Calculated properties

PET-OMat-S (machine-learned potential) run on orthorhombic Pb2CdSnTe4 (space group Cccm), ε_[100] = -1.6%, uniaxial finished: mean atomic volume = 32.9 Å³/atom